First-principles data

1. short-circuited Ir(111)/wurtzite Al₀.₈₆Sc₀.₁₄N(0001)/Ir(111) capacitor, 8 cation planes thick, ordered alloy with zigzag chains of the rarer cation, fcc Ir strained to fit the film, abrupt single-domain model, at the interface that the polarization points toward: r2SCAN+rVV10 (remark: not checked against measurements) number of contacts per unit area between film Al and electrode Ir atoms 19.7 per nm², min. contact length (film Al to electrode Ir) 2.52 Å, mean interfacial bond length between film Al and electrode Ir 2.79 Å, number of contacts per unit area between film Sc and electrode Ir atoms 6.6 per nm², min. contact length (film Sc to electrode Ir) 2.64 Å, mean interfacial bond length between film Sc and electrode Ir 3.13 Å